{"formula": "triclinic Au2ScRuO6", "sg": "P-1", "xc": "DFT (r2SCAN)", "calculated least direct gap [eV]": 0.24}
{"formula": "triclinic AgCuSF6", "sg": "P1", "xc": "r²SCAN+rVV10", "largest atomic moment [μB]": 0.73, "magnetisation [T]": 0.00, "lead of parallel spins over the best other order [meV per magnetic atom]": -54}
{"formula": "tetragonal MnIr3", "sg": "I4/mmm", "xc": "DFT (r2SCAN)", "calculated band gap [eV]": 0.00}
{"formula": "Ba4TiIr2O12", "sg": "R-3m", "xc": "DFT (r2SCAN)", "shear modulus [GPa]": 65, "Young's modulus [GPa]": 165}
{"formula": "tetragonal CaMg4Te5", "sg": "I4/mmm", "xc": "r²SCAN+rVV10", "mass that the first step gives off as Te [%]": 65.8}
{"formula": "1T-TiSe2", "sg": "P-3m1", "measured": "density = 5.26 g/cm³ (hexagonal), cohesive energy = 4.49 eV per atom (heats of formation)", "xc": "r²SCAN+rVV10", "density [g/cm³]": 5.17, "energy above competing phases [meV/atom]": -41, "cohesive energy [eV/atom]": 4.74, "states at Fermi level [per eV per atom]": 0.18}
{"formula": "orthorhombic Ba2Ru2O7", "sg": "Ima2", "xc": "hybrid DFT (HSE06)", "calculated band gap [eV]": 1.35}
{"formula": "orthorhombic OsBeSi", "sg": "Pnma", "xc": "DFT (r2SCAN)", "calculated band gap [eV]": 0.74}
{"formula": "rhombohedral Ru2Be17", "sg": "R-3m", "xc": "DFT (r2SCAN)", "formation energy [eV/atom]": -0.20}
{"formula": "monoclinic SrSmCrRuO6", "sg": "P21", "xc": "a test of r²SCAN's magnetic order (no splitting calculated)", "mean altermagnetic splitting in HSE06 [eV]": 0.000}
{"formula": "tetragonal Nb2V9SiB6", "sg": "P4/mcc", "case": "(101)-oriented surface", "xc": "DFT (r2SCAN)", "surface energy [J/m2]": 3.48}
{"formula": "monoclinic Cu3VO6", "sg": "C2/m", "xc": "DFT (r2SCAN)", "largest atomic moment [μB]": 0.93, "magnetisation [T]": 0.44, "lead of parallel spins over the best other order [meV per magnetic atom]": 1}
{"formula": "trigonal ScCr6IrTe12", "sg": "P-31m", "case": "(10-10)-oriented surface", "xc": "DFT (r2SCAN)", "surface energy [J/m2]": 0.55}
{"formula": "tetragonal Tl4PbTe3", "sg": "I4/mcm", "xc": "r²SCAN+rVV10", "formation energy [eV/atom]": -0.39}
{"formula": "triclinic Mn6UO12", "sg": "P-1", "xc": "DFT (r2SCAN)", "density [g/cm³]": 5.84, "energy above competing phases [meV/atom]": 71, "cohesive energy [eV/atom]": 5.37}
{"formula": "cubic LiMnCoGe", "sg": "F-43m", "xc": "DFT (r2SCAN)", "density [g/cm³]": 6.76, "energy above competing phases [meV/atom]": 132, "cohesive energy [eV/atom]": 3.54, "states at Fermi level [per eV per atom]": 0.44}
{"formula": "SbBSeS3", "sg": "P-1", "xc": "r²SCAN+rVV10", "formation energy [eV/atom]": -0.31}
{"formula": "orthorhombic AlHTe", "sg": "I212121", "xc": "r²SCAN+rVV10", "density [g/cm³]": 3.55, "energy above competing phases [meV/atom]": 148, "cohesive energy [eV/atom]": 3.04}
{"formula": "rhombohedral V2W2O9", "sg": "R-3c", "xc": "DFT (r2SCAN)", "remark": "the magnetic order is undecided", "largest atomic moment [μB]": 1.34, "magnetisation [T]": 0.34, "lead of parallel spins over the best other order [meV per magnetic atom]": 3}
{"formula": "monoclinic BiIrO3", "sg": "C2/c", "xc": "r²SCAN+rVV10", "remark": "the magnetic order is undecided", "largest atomic moment [μB]": 0.17, "magnetisation [T]": 0.01, "size of the spin polarisation at Fermi level [%]": 2}
{"formula": "rhombohedral GaAl3O6", "sg": "R3", "case": "non-spin-polarized", "xc": "DFT (r2SCAN)", "formation energy [eV/atom]": -2.99}
{"formula": "tetragonal SrAg2F4", "sg": "I4/mmm", "xc": "r²SCAN+rVV10", "calculated band gap [eV]": 0.73}
{"formula": "tetragonal Cs2Ba2Te3", "sg": "I4/mmm", "xc": "DFT (r2SCAN)", "magnetic moment [μB/atom]": 0.00}
{"formula": "monoclinic Fe2Ni2PdAs4", "sg": "P21/m", "xc": "r²SCAN+rVV10", "formation energy [eV/atom]": -0.16}